Calculated properties

r²SCAN+rVV10 gives Ru(EtCp)2 adsorbed on a free monolayer of MoS2 (coverage 0.72 per nm², intact) a shortest nonbonded H···S distance between adsorbate H and surface S of 2.79 angstrom and a maximum change in Ru–C bond length upon adsorption of -0.011 angstrom.